crystal  symmetry  system  functional  work function [eV]
CoCu(10-10)  P63/mmc, no. 194  8.6 Å thin film  PBE  4.79
L10 AuCu(110)  -  6.0 Å thin film  RPBE  4.37